## SbI3Br2Cl6 (P-1), at 6 GPa
rVV10 results
remark: without LO-TO splitting
top zone-centre optical mode: 346 1/cm

## AgTlInAlF6 (F-43m, cubic)
PET-MAD-S 1.6 (machine-learned potential) results
formation energy: -2.57 eV atom⁻¹

## WSCl4 (P-1, triclinic)
PET-MAD-S 1.6+D3(BJ) (machine-learned potential) results
softest optical mode frequency at q = 0 (negative if unstable): 45.03 1/cm

## RhNi3Al4 (Im-3m)
hybrid DFT (HSE06) results
compression modulus: 179 GPa

## Ge2Si3 (R-3m, rhombohedral)
HSE12s+SOC results
calculated Eg: 1.01 eV

## Ti2VAlC2 (P3m1), on the lattice of Ti2NbAlC2
DFT (r2SCAN) results
remark: doubtful
intrinsic resistivity at 300 K: 42.4 micro-ohm cm

## Pd2Cu3 (C2/m, monoclinic)
hybrid DFT (HSE06) results
remark: without LO-TO splitting
top zone-centre optical mode: 210 1/cm

## ScInAuAl (Pmmm)
DFT (LDA) results
remark: doubtful: it includes the strain energy of another functional's geometry
formation energy: -0.55 eV atom⁻¹